Within LAK on r2SCAN geometries, an O atom (bonded to 3 Ga; 2.36 Å from the defect) at an O vacancy (charge +2; the missing O was bonded to 3 Ga; nearest metals Ga at 1.7 Å, Ga at 2.3 Å, Ga at 2.3 Å, Ga at 3.4 Å and Ga at 3.6 Å) in amorphous 1:4:1 indium-gallium-zinc oxide (remark: such values missed their lab check; a learned potential made the glass) is found to have a ¹⁷O C_Q of 5.00 MHz.

Within HSE06 on r2SCAN geometries, an O atom (bonded to 2 In and 1 Ga; 3.89 Å from the defect) at interstitial H (charge +1; as a hydroxyl; nearest metals Ga at 2.4 Å, Ga at 2.5 Å, Ga at 2.6 Å, Ga at 2.8 Å and Ga at 3.1 Å) in amorphous In-Ga oxide (In:Ga = 1:5) (remark: such values missed their lab check; a learned potential made the glass; includes a lasting rearrangement of the glass) is found to have a ¹⁷O C_Q of 5.28 MHz.

Within DFT-r2SCAN, an O atom (bonded to 1 In and 2 Zn; 3.21 Å from the defect) at an O vacancy holding one H (charge +1; as H on metal; the missing O was bonded to 1 In and 3 Zn; nearest metals Zn at 2.0 Å, Zn at 2.1 Å, In at 2.4 Å, Zn at 2.8 Å and Zn at 3.4 Å) in amorphous In-Zn mixed oxide with a molar In-to-Zn ratio of 1:3 (remark: such values missed their lab check; a learned potential made the glass) is found to have a ¹⁷O C_Q of 4.37 MHz and a ηQ of 0.09.

Within DFT-r2SCAN, an O atom (bonded to 1 Ga and 3 Zn; 2.92 Å from the defect) at interstitial H (charge +1; as a hydroxyl; nearest metals Ga at 2.5 Å, In at 2.5 Å, Ga at 2.8 Å, Zn at 2.9 Å and In at 2.9 Å) in amorphous In-Ga-Zn oxide (In:Ga:Zn = 2:1:3) (remark: such values missed their lab check; a learned potential made the glass) is found to have a ¹⁷O C_Q of -2.79 MHz and a ηQ of 0.52.

An O atom (bonded to 4 In at 2.13 to 2.32 Å) in amorphous In-Ga-Zn oxide (In:Ga:Zn = 4:1:1) (defect-free, quenched sample 7) was studied in HSE06 on r2SCAN geometries (remark: such values missed their lab check; a learned potential made the glass), where its ¹⁷O C_Q equals 2.34 MHz.

An O atom (bonded to 2 Ga and 1 Zn; 2.61 Å from the defect) at an O vacancy holding one H (charge +1; as H on metal; the missing O was bonded to 2 Ga and 1 Zn; nearest metals Ga at 1.6 Å, Ga at 2.0 Å, Zn at 2.5 Å, Zn at 3.1 Å and Zn at 3.3 Å) in amorphous Ga-Zn mixed oxide with a molar Ga-to-Zn ratio of 1:1 was studied in DFT-r2SCAN (remark: such values missed their lab check; a learned potential made the glass; the sign means little, as η is near 1), where its ¹⁷O C_Q equals 4.86 MHz and its ηQ equals 0.90.

Within DFT-r2SCAN, an O atom (bonded to 1 In and 2 Zn; 1.91 Å from the defect) at interstitial H (charge -1; as a hydroxyl; nearest metals Zn at 2.5 Å, Zn at 2.5 Å, In at 2.6 Å, In at 2.9 Å and In at 3.1 Å) in amorphous In-Zn mixed oxide with a molar In-to-Zn ratio of 1:1 (remark: such values missed their lab check; a learned potential made the glass; it may ionize in a larger cell; metals trap two of the electrons, and in HSE06 such forms are almost never as stable as charge +1; includes a lasting rearrangement of the glass) is found to have a ¹⁷O C_Q of 3.39 MHz and a ηQ of 0.88.

An O atom (bonded to 2 In, 1 Ga and 1 Zn; 3.33 Å from the defect) at an O vacancy with one H 2.2 Å away (charge -1; as H on metal; the missing O was bonded to 1 In and 2 Ga; the metals nearest to the vacant site are Ga at 1.0 Å, Ga at 1.8 Å, In at 2.7 Å, In at 3.0 Å and Zn at 3.4 Å) in amorphous In-Ga-Zn oxide (In:Ga:Zn = 2:1:1) was studied in LAK on r2SCAN geometries (remark: such values missed their lab check; a learned potential made the glass; metals trap two of the electrons, and in HSE06 such forms are almost never as stable as charge +1), where its ¹⁷O C_Q equals -1.85 MHz.

Within DFT-r2SCAN, an O atom (bonded to 2 In and 2 Zn; 2.84 Å from the defect) at interstitial H (charge -1; as a hydroxyl; nearest metals Zn at 2.5 Å, Zn at 2.5 Å, Zn at 2.7 Å, Ga at 2.8 Å and In at 3.1 Å) in amorphous 1:1:2 indium-gallium-zinc oxide (remark: such values missed their lab check; a learned potential made the glass; it may ionize in a larger cell; metals trap two of the electrons, and in HSE06 such forms are almost never as stable as charge +1; includes a lasting rearrangement of the glass; the sign means little, as η is near 1) is found to have a ¹⁷O C_Q of -1.68 MHz and a ηQ of 0.93.

Within HSE06 on r2SCAN geometries, an O atom (bonded to 2 In, 1 Ga and 1 Zn; 3.17 Å from the defect) at interstitial H (charge -1; as H on metal; nearest metals Zn at 1.6 Å, In at 2.0 Å, In at 2.7 Å, Ga at 3.1 Å and In at 3.4 Å) in amorphous 3:1:1 indium-gallium-zinc oxide (remark: such values missed their lab check; a learned potential made the glass; usually not the lowest form at this charge) is found to have a ¹⁷O C_Q of 3.65 MHz.

An O atom (bonded to 4 In; 3.02 Å from the defect) at interstitial H (charge -1; as H on metal; nearest metals Zn at 1.6 Å, Zn at 1.7 Å, In at 2.9 Å, In at 3.3 Å and Zn at 3.6 Å) in amorphous In-Zn oxide (In:Zn = 2:1) was studied in LAK on r2SCAN geometries (remark: such values missed their lab check; a learned potential made the glass; usually not the lowest form at this charge; includes a lasting rearrangement of the glass), where its ¹⁷O C_Q equals -2.53 MHz.

An O atom (bonded to 1 In and 2 Ga; 3.58 Å from the defect) at an O vacancy holding one H (charge -1; as H on metal; the missing O was bonded to 1 In and 2 Ga; nearest metals Ga at 1.7 Å, Ga at 1.8 Å, In at 2.4 Å, Zn at 2.8 Å and Zn at 3.2 Å) in amorphous InGaZnO4 was studied in HSE06 on r2SCAN geometries (remark: such values missed their lab check; a learned potential made the glass; metals trap two of the electrons, and in HSE06 such forms are almost never as stable as charge +1), where its ¹⁷O C_Q equals 6.03 MHz.